r2SCAN+rVV10 gives TlCuThSe3 [Cmcm, #63] a field gradient Vzz (Tl) of 3.71 ×10²¹ V/m², a field gradient's asymmetry (Tl) of 0.40, a field gradient Vzz (Cu) of -0.40 ×10²¹ V/m², a field gradient's asymmetry (Cu) of 0.70, a quadrupole coupling size (Cu) of 2.12 MHz and a highest NQR line (Cu) of 1.14 MHz.
r2SCAN+rVV10 predicts that CsRb2SbCl6 [R3, #146] has a field gradient Vzz (Cs) of 3.81 ×10²¹ V/m², a field gradient's asymmetry (Cs) of 0.00, a quadrupole coupling size (Cs) of 0.316 MHz, a highest NQR line (Cs) of 0.068 MHz, a field gradient Vzz (Sb) of -1.73 ×10²¹ V/m² and a field gradient's asymmetry (Sb) of 0.00.
r2SCAN+rVV10 gives RbAg2NbSe4 [Ama2, #40] a field gradient Vzz (Rb) of -2.05 ×10²¹ V/m², a field gradient's asymmetry (Rb) of 0.44, a quadrupole coupling size (Rb) of 6.62 MHz, a highest NQR line (Rb) of 3.42 MHz, a field gradient Vzz (Nb) of -1.57 ×10²¹ V/m² and a field gradient's asymmetry (Nb) of 0.06.
r²SCAN gives YNiC2 [Amm2, #38] a field gradient Vzz (C) of -2.87 ×10²¹ V/m² and a field gradient's asymmetry (C) of 0.28.
r²SCAN gives LaSc2S4 [Cmcm, #63] a field gradient Vzz (La) of 11.8 ×10²¹ V/m², a field gradient's asymmetry (La) of 0.72, a quadrupole coupling size (La) of 58.8 MHz, a highest NQR line (La) of 11.9 MHz, a field gradient Vzz (Sc) of -0.87 ×10²¹ V/m² and a field gradient's asymmetry (Sc) of 0.15.
r²SCAN gives Ti2Pd8Sb [C2/m, #12] a field gradient Vzz (Ti) of 1.22 ×10²¹ V/m², a field gradient's asymmetry (Ti) of 0.39, a quadrupole coupling size (Ti) of 7.27 MHz, a highest NQR line (Ti) of 1.53 MHz, a field gradient Vzz (Sb) of -9.65 ×10²¹ V/m² and a field gradient's asymmetry (Sb) of 0.73.
r2SCAN+rVV10 gives Hg5Re2O10 [P2_1/c, #14] a field gradient Vzz (Re) of 9.03 ×10²¹ V/m², a field gradient's asymmetry (Re) of 0.62, a quadrupole coupling size (Re) of 424 MHz and a highest NQR line (Re) of 119 MHz.
r2SCAN+rVV10 gives PaTe2Cl2 [C2/m] a field gradient Vzz (Cl) of 5.05 ×10²¹ V/m², a field gradient's asymmetry (Cl) of 0.82, a quadrupole coupling size (Cl) of 9.98 MHz and a highest NQR line (Cl) of 5.53 MHz.
r2SCAN+U+rVV10 gives Ti2Br3Cl3 [Pm, #6] a field gradient Vzz (Ti) of -9.42 ×10²¹ V/m², a field gradient's asymmetry (Ti) of 0.08, a quadrupole coupling size (Ti) of 56.3 MHz and a highest NQR line (Ti) of 12.0 MHz.
r2SCAN+rVV10 gives TlS [R-3m, #166] a field gradient Vzz (S) of -0.81 ×10²¹ V/m², a field gradient's asymmetry (S) of 0.00, a quadrupole coupling size (S) of 1.36 MHz and a highest NQR line (S) of 0.682 MHz.
r²SCAN gives Nb3Zn3N [Fd-3m, #227] a field gradient Vzz (Nb) of -5.61 ×10²¹ V/m², a field gradient's asymmetry (Nb) of 0.04, a quadrupole coupling size (Nb) of 43.4 MHz, a highest NQR line (Nb) of 7.23 MHz, a field gradient Vzz (N) of -0.11 ×10²¹ V/m² and a field gradient's asymmetry (N) of 0.00.
r2SCAN+rVV10 predicts that K3Bi2PuSe6 [C2/m] has a field gradient Vzz (Bi) of -3.58 ×10²¹ V/m², a field gradient's asymmetry (Bi) of 0.04, a quadrupole coupling size (Bi) of 36.5 MHz and a highest NQR line (Bi) of 6.09 MHz.
r2SCAN+U predicts that Ba2CuZnMn2F14 [C2/c, #15] has a field gradient Vzz (Mn) of -6.92 ×10²¹ V/m², a field gradient's asymmetry (Mn) of 0.59, a quadrupole coupling size (Mn) of 55.2 MHz and a highest NQR line (Mn) of 15.6 MHz.
r²SCAN gives Ac2Fe2Si2C [C2/m, #12] a field gradient Vzz (C) of -2.58 ×10²¹ V/m² and a field gradient's asymmetry (C) of 0.08.
r²SCAN gives BaMg9Pt2 [I4_1/amd, #141] a field gradient Vzz (Ba) of -1.69 ×10²¹ V/m², a field gradient's asymmetry (Ba) of 0.00, a quadrupole coupling size (Ba) of 9.67 MHz and a highest NQR line (Ba) of 4.83 MHz.
r²SCAN gives HfZrNiP [P21/m] a field gradient Vzz (P) of 1.05 ×10²¹ V/m² and a field gradient's asymmetry (P) of 0.04.
r²SCAN predicts that YSbO4 [I41/a] has a field gradient Vzz (O) of 11.5 ×10²¹ V/m², a field gradient's asymmetry (O) of 0.04, a quadrupole coupling size (O) of 7.12 MHz and a highest NQR line (O) of 2.14 MHz.
r2SCAN+rVV10 gives C6H6CuN2O4 [C2/c, #15] a field gradient Vzz (Cu) of -13.6 ×10²¹ V/m², a field gradient's asymmetry (Cu) of 0.20, a quadrupole coupling size (Cu) of 72.3 MHz, a highest NQR line (Cu) of 36.4 MHz, a field gradient Vzz (N) of -6.24 ×10²¹ V/m² and a field gradient's asymmetry (N) of 0.17.
r²SCAN gives Ca2Zn5Ge3 [Ibam, #72] a field gradient Vzz (Ca) of 1.01 ×10²¹ V/m², a field gradient's asymmetry (Ca) of 0.20, a quadrupole coupling size (Ca) of 1.00 MHz and a highest NQR line (Ca) of 0.214 MHz.
r²SCAN gives Sn2ClF3 [P213] a field gradient Vzz (Cl) of -2.19 ×10²¹ V/m², a field gradient's asymmetry (Cl) of 0.00, a quadrupole coupling size (Cl) of 4.32 MHz, a highest NQR line (Cl) of 2.16 MHz, a field gradient Vzz (F) of 9.51 ×10²¹ V/m² and a field gradient's asymmetry (F) of 0.41.
r2SCAN+rVV10 gives Cs3Sc2PuTe6 [C2/m, #12] a field gradient Vzz (Sc) of -0.093 ×10²¹ V/m², a field gradient's asymmetry (Sc) of 0.96, a quadrupole coupling size (Sc) of 0.497 MHz and a highest NQR line (Sc) of 0.096 MHz.
r²SCAN gives RbZn4P3 [P4/mmm, #123] a field gradient Vzz (Rb) of -1.28 ×10²¹ V/m², a field gradient's asymmetry (Rb) of 0.00, a quadrupole coupling size (Rb) of 4.12 MHz, a highest NQR line (Rb) of 2.06 MHz, a field gradient Vzz (Zn) of -5.66 ×10²¹ V/m² and a field gradient's asymmetry (Zn) of 0.54.
r²SCAN gives Y2RuGa [P4/mmm, #123] a field gradient Vzz (Ga) of -0.49 ×10²¹ V/m², a field gradient's asymmetry (Ga) of 0.00, a quadrupole coupling size (Ga) of 2.01 MHz and a highest NQR line (Ga) of 1.01 MHz.
r²SCAN predicts that SrNi2Cu4 [I4/mmm] has a field gradient Vzz (Sr) of -1.06 ×10²¹ V/m², a field gradient's asymmetry (Sr) of 0.00, a quadrupole coupling size (Sr) of 7.85 MHz, a highest NQR line (Sr) of 1.31 MHz, a field gradient Vzz (Ni) of 0.01 ×10²¹ V/m² and a field gradient Vzz (Cu) of 4.81 ×10²¹ V/m².